First-principles data

amorphous phase of InGaZnO₄ (3 K/ps quench), O atom (bonded to 1 Ga and 2 Zn; to 1 In, 1 Ga and 2 Zn without the defect; 3.22 Å from the defect) at interstitial H (charge -1; as a hydroxyl; nearest metals Ga at 2.3 Å, Zn at 2.5 Å, Zn at 2.6 Å, In at 3.0 Å and Zn at 3.1 Å) by HSE06 on r2SCAN geometries (remark: such values missed their lab check; a learned potential made the glass; it may ionize in a larger cell; metals trap two of the electrons, and in HSE06 such forms are almost never as stable as charge +1) → ¹⁷O NMR quadrupolar coupling parameter C_Q 4.54 MHz